First-principles data

Within r2SCAN, MnAu5 (space group P4/mmm) is found to have a modulus of the Mn atomic spin moment with SO coupling of 4.12 μB and a net spin moment with SOC of 4.18 μB per formula unit.